First-principles data

Lu4O4H3F in Pm by OFR2 (remark: doubtful: it includes the strain energy of another functional's geometry) => excess enthalpy over a mechanical mixture of R-3m LuOH and R-3m LuOF 8.388 meV/atom